PET-OMAD-S (machine-learned potential) predicts that IrCu (R-3m) (remark: without LO-TO splitting) has an ω_max(Γ) of 251 cm^-1. GGA-PBE predicts that tetragonal ordered Cs0.5Rb0.5Cl (P4/mmm, #123) (-1% biaxial strain parallel to (001)) (remark: without LO-TO splitting) has an ω_max(Γ) of 145 cm^-1. vdW-DF-C09 predicts that wurtzite CdSe (P63mc) (remark: without LO-TO splitting) has an ω_max(Γ) of 196 cm^-1. r²SCAN predicts that tetragonal Au2Mg (I4/mmm, #139) (remark: without LO-TO splitting) has an ω_max(Γ) of 221 cm^-1.